formula	symmetry	system	theory	remark	result
2H-tungsten(IV) selenide	-	selenium vacancy	hybrid DFT (HSE06)	-	(0/-) CTL above the VBM 1.15 eV; (0/-) CTL below the CBM 0.30 eV
zinkosite (zinc(II) sulfate)	-	zinc interstitial	r2SCAN with HSE06 band edges	further charges may be stable; By its imaginary polar vibration the perfect crystal would distort at 0 K, and these numbers are for the undistorted form	(2+/0) CTL above the VBM 4.99 eV; (2+/0) CTL below the CBM 1.24 eV
baddeleyite (zirconium(IV) oxide)	-	scandium-scandium pair (Sc_Zr–Sc_Zr)	hybrid DFT (HSE06)	-	(0/2-) CTL above the VBM 1.27 eV; (0/2-) CTL below the CBM 3.94 eV
BaSi2O2N2	Pbcn, #60	potassium at the barium position	DD-RSH-CAM	further charges may be stable	(0/-) CTL above the VBM 1.21 eV; (0/-) CTL below the CBM 4.58 eV
rock-salt cadmium monoxide	-	oxygen vacancy	hybrid DFT (HSE06)	further charges may be stable	(2+/+) CTL above the VBM 0.87 eV; (2+/+) CTL below the CBM 0.03 eV; (+/0) CTL above the VBM 0.90 eV; (+/0) CTL below the CBM 0.00 eV
Ag2GeS3	Cmc21, #36	silver interstitial	r2SCAN with HSE06 band edges	-	(+/-) CTL above the VBM 1.46 eV; (+/-) CTL below the CBM 0.17 eV
Al4B6O15	R3, #146	aluminum antisite on the boron site, 9b (0.2, 0.14, 0.66)	r2SCAN with HSE06 band edges	further charges may be stable	(0/2-) CTL above the VBM 6.17 eV; (0/2-) CTL below the CBM 1.59 eV
β-gallium sesquioxide	-	germanium-hydrogen pair (Ge_Ga–H_i)	DFT (r2SCAN)	-	(2+/0) CTL above the VBM 2.83 eV
CdZn7Se8	F-43m	Li on Cd's site	DD-RSH-CAM	further charges may be stable	(+/-) CTL above the VBM 0.21 eV; (+/-) CTL below the CBM 2.61 eV
TiSnO4	I41md	Sb on Sn's site	DD-RSH-CAM	-	(+/0) CTL above the VBM 3.46 eV; (+/0) CTL below the CBM 1.09 eV
hafnium(IV) oxide	Pca21, #29	erbium at the hafnium position	r2SCAN with HSE06 band edges	4f levels left out	(0/-) CTL above the VBM 0.81 eV; (0/-) CTL below the CBM 5.28 eV
skippenite (Bi2TeSe2)	R-3m	interstitial H	DD-RSH-CAM	further charges may be stable	(+/-) CTL above the VBM 0.98 eV; (+/-) CTL below the CBM 0.10 eV
ScGa3N4	Cm	Mg on Sc's site	DD-RSH-CAM	further charges may be stable	(3+/0) CTL above the VBM 0.62 eV; (3+/0) CTL below the CBM 3.12 eV; (0/-) CTL above the VBM 0.98 eV; (0/-) CTL below the CBM 2.77 eV
calcium monoaluminate	P21/m, #11	aluminum antisite on the calcium site	DD-RSH-CAM	-	(+/0) CTL above the VBM 6.11 eV; (+/0) CTL below the CBM 2.66 eV; (0/-) CTL above the VBM 6.46 eV; (0/-) CTL below the CBM 2.31 eV; (-/2-) CTL above the VBM 7.90 eV; (-/2-) CTL below the CBM 0.87 eV
thulium oxide iodide	P4/nmm, #129	oxygen antisite on the iodine site	r2SCAN+rVV10 with HSE06 band edges	4f levels left out	(+/-) CTL above the VBM 1.11 eV; (+/-) CTL below the CBM 3.16 eV
two-layer pseudowollastonite (monocalcium silicate)	-	nitrogen at the oxygen position, 8f site, fractional coordinates 0.11, 0.31, 0.75	hybrid DFT (HSE06)	further charges may be stable	(0/-) CTL above the VBM 2.14 eV; (0/-) CTL below the CBM 4.40 eV